compound & system & method & remark & transition level below conduction band (+1/-1) [eV] & transition level below conduction band (+1/-1, after any downhill hop at each charge) [eV] \\
\hline
an O vacancy holding one H in amorphous InGaZnO4 of low density (5.53 g/cm³) & mean over 3 sites with 3 In + 1 Ga around the site & hybrid DFT (HSE06) & a learned potential made the glass; not checked against measurements; the RPA puts such levels lower in energy; some of its traps are shallow in r2SCAN, and may ionise in a larger cell & -0.32 & -0.52 \\